{"compound": "a-Ga-Zn-O (cation ratio Ga:Zn = 5:1)", "system": "O atom (bonded to 2 Ga and 1 Zn; 3.70 Å from the defect) at an O vacancy holding one H (charge +1; as H on metal; the missing O was bonded to 3 Ga; nearest metals Ga at 1.8 Å, Ga at 2.3 Å, Ga at 3.1 Å, Zn at 3.1 Å and Ga at 3.5 Å)", "method": "HSE06 on r2SCAN geometries", "remark": "such values missed their lab check; a learned potential made the glass", "quadrupole coupling C_Q of ¹⁷O [MHz]": 6.65}
{"compound": "amorphous oxide with a metal composition of In:Ga:Zn = 2:3:1", "system": "O atom (bonded to 1 In, 2 Ga and 1 Zn at 1.88 to 2.33 Å), defect-free, quenched sample 6", "method": "LAK on r2SCAN geometries", "remark": "such values missed their lab check; a learned potential made the glass", "quadrupole coupling C_Q of ¹⁷O [MHz]": 3.79}
{"compound": "a-In-Zn-O (cation ratio In:Zn = 1:3)", "system": "O atom (bonded to 2 In and 2 Zn; to 1 In and 3 Zn without the defect; 2.84 Å from the defect) at interstitial H (charge -1; as a hydroxyl; nearest metals Zn at 2.5 Å, Zn at 2.6 Å, Zn at 2.7 Å, Zn at 2.7 Å and Zn at 2.8 Å)", "method": "DFT (r2SCAN)", "remark": "such values missed their lab check; a learned potential made the glass; it may ionize in a larger cell; metals trap two of the electrons, and in HSE06 such forms are almost never as stable as charge +1; includes a lasting rearrangement of the glass", "quadrupole coupling C_Q of ¹⁷O [MHz]": -0.63, "field-gradient asymmetry η": 0.32}
{"compound": "a-In-Zn-O (cation ratio In:Zn = 2:1)", "system": "O atom (bonded to 4 In; 3.32 Å from the defect) at interstitial H (charge +1; as a hydroxyl; nearest metals Zn at 2.4 Å, In at 2.6 Å, In at 2.8 Å, In at 2.9 Å and In at 3.0 Å)", "method": "LAK on r2SCAN geometries", "remark": "such values missed their lab check; a learned potential made the glass; the structure isn't a minimum in HSE06", "quadrupole coupling C_Q of ¹⁷O [MHz]": -3.45}
{"compound": "amorphous oxide with a metal composition of In:Ga:Zn = 2:1:3", "system": "O atom (bonded to 2 In and 2 Zn; 3.29 Å from the defect) at interstitial H (charge +1; as a hydroxyl; nearest metals In at 2.5 Å, In at 2.7 Å, In at 2.8 Å, Zn at 2.9 Å and Zn at 3.1 Å)", "method": "HSE06 on r2SCAN geometries", "remark": "such values missed their lab check; a learned potential made the glass", "quadrupole coupling C_Q of ¹⁷O [MHz]": -3.10}
{"compound": "a-Ga-Zn-O (cation ratio Ga:Zn = 1:5)", "system": "O atom (bonded to 4 Zn; 2.99 Å from the defect) at an O vacancy with one H 2.1 Å away (charge -1; as H on metal; the missing O was bonded to 1 Ga and 2 Zn; the metals nearest to the vacant site are Ga at 1.4 Å, Zn at 1.7 Å, Zn at 1.7 Å, Zn at 2.9 Å and Ga at 3.2 Å)", "method": "LAK on r2SCAN geometries", "remark": "such values missed their lab check; a learned potential made the glass; metals trap two of the electrons, and in HSE06 such forms are almost never as stable as charge +1", "quadrupole coupling C_Q of ¹⁷O [MHz]": -1.66}
{"compound": "a-In-Zn-O (cation ratio In:Zn = 1:5)", "system": "O atom (bonded to 1 In and 3 Zn at 1.99 to 2.08 Å), defect-free, quenched sample 3", "method": "LAK on r2SCAN geometries", "remark": "such values missed their lab check; a learned potential made the glass", "quadrupole coupling C_Q of ¹⁷O [MHz]": -2.35}
{"compound": "amorphous oxide with a metal composition of In:Ga:Zn = 3:1:1", "system": "O atom (bonded to 3 In and 1 Ga; 3.78 Å from the defect) at an O vacancy with one H 3.6 Å away (charge -1; as H on metal; the missing O was bonded to 2 In and 1 Zn; the metals nearest to the vacant site are In at 1.6 Å, In at 2.1 Å, In at 2.2 Å, Zn at 2.6 Å and Zn at 3.1 Å)", "method": "HSE06 on r2SCAN geometries", "remark": "such values missed their lab check; a learned potential made the glass; it may ionize in a larger cell; metals trap two of the electrons, and in HSE06 such forms are almost never as stable as charge +1; the sign means little, as η is near 1", "quadrupole coupling C_Q of ¹⁷O [MHz]": -2.69}
{"compound": "amorphous oxide with a metal composition of In:Ga:Zn = 1:2:1", "system": "O atom (bonded to 2 In, 1 Ga and 1 Zn; 2.23 Å from the defect) at interstitial H (charge -1; as a hydroxyl; nearest metals Zn at 2.2 Å, Ga at 2.2 Å, In at 2.7 Å, Zn at 2.8 Å and Ga at 3.1 Å)", "method": "LAK on r2SCAN geometries", "remark": "such values missed their lab check; a learned potential made the glass; metals trap two of the electrons, and in HSE06 such forms are almost never as stable as charge +1; the sign means little, as η is near 1", "quadrupole coupling C_Q of ¹⁷O [MHz]": 2.47}
{"compound": "a-In-Ga-O (cation ratio In:Ga = 1:2)", "system": "O atom (bonded to 1 In and 2 Ga at 1.87 to 2.23 Å), defect-free, quenched sample 7", "method": "r2SCAN with semicore states", "remark": "such values missed their lab check; a learned potential made the glass", "quadrupole coupling C_Q of ¹⁷O [MHz]": 5.48}
{"compound": "a-In-Zn-O (cation ratio In:Zn = 1:2)", "system": "O atom (bonded to 2 In and 2 Zn; 3.00 Å from the defect) at an O vacancy holding one H (charge +1; as H on metal; the missing O was bonded to 5 Zn; nearest metals Zn at 1.9 Å, Zn at 2.0 Å, Zn at 2.1 Å, Zn at 2.4 Å and Zn at 2.5 Å)", "method": "LAK on r2SCAN geometries", "remark": "such values missed their lab check; a learned potential made the glass", "quadrupole coupling C_Q of ¹⁷O [MHz]": -2.91}
{"compound": "a-In-Ga-O (cation ratio In:Ga = 2:1)", "system": "O atom (bonded to 3 In and 1 Ga at 2.00 to 2.20 Å), defect-free, quenched sample 6", "method": "LAK on r2SCAN geometries", "remark": "such values missed their lab check; a learned potential made the glass", "quadrupole coupling C_Q of ¹⁷O [MHz]": -1.64}
{"compound": "amorphous InGaZnO4", "system": "O atom (bonded to 3 In and 1 Zn; 2.67 Å from the defect) at an O vacancy with one H 2.4 Å away (charge -1; as H on metal; the missing O was bonded to 3 In and 1 Ga; the metals nearest to the vacant site are Ga at 1.4 Å, In at 1.9 Å, In at 2.1 Å, In at 2.5 Å and Ga at 3.4 Å)", "method": "HSE06 on r2SCAN geometries", "remark": "such values missed their lab check; a learned potential made the glass; it may ionize in a larger cell; metals trap two of the electrons, and in HSE06 such forms are almost never as stable as charge +1", "quadrupole coupling C_Q of ¹⁷O [MHz]": 1.81}
{"compound": "amorphous oxide with a metal composition of In:Ga:Zn = 1:4:1", "system": "O atom (bonded to 1 Ga and 2 Zn; 2.66 Å from the defect) at an O vacancy holding one H (charge -1; as H on metal; the missing O was bonded to 2 Ga and 1 Zn; nearest metals Ga at 1.5 Å, Ga at 1.5 Å, Zn at 2.1 Å, Zn at 3.5 Å and Zn at 3.6 Å)", "method": "HSE06 on r2SCAN geometries", "remark": "such values missed their lab check; a learned potential made the glass; metals trap two of the electrons, and in HSE06 such forms are almost never as stable as charge +1", "quadrupole coupling C_Q of ¹⁷O [MHz]": 3.22}
{"compound": "a-In-Ga-O (cation ratio In:Ga = 1:5)", "system": "O atom (bonded to 3 Ga; 3.90 Å from the defect) at an O vacancy holding one H (charge -1; as H on metal; the missing O was bonded to 1 In and 2 Ga; nearest metals Ga at 1.4 Å, Ga at 1.6 Å, In at 2.4 Å, Ga at 2.8 Å and Ga at 3.4 Å)", "method": "LAK on r2SCAN geometries", "remark": "such values missed their lab check; a learned potential made the glass; metals trap two of the electrons, and in HSE06 such forms are almost never as stable as charge +1", "quadrupole coupling C_Q of ¹⁷O [MHz]": 4.82}
{"compound": "a-In-Zn-O (cation ratio In:Zn = 5:1)", "system": "O atom (bonded to 3 In and 1 Zn; 3.70 Å from the defect) at an O vacancy (charge +2; the missing O was bonded to 2 In and 1 Zn; nearest metals Zn at 2.1 Å, In at 2.5 Å, In at 2.5 Å, Zn at 2.6 Å and In at 3.4 Å)", "method": "DFT (r2SCAN)", "remark": "such values missed their lab check; a learned potential made the glass", "quadrupole coupling C_Q of ¹⁷O [MHz]": 2.78, "field-gradient asymmetry η": 0.27}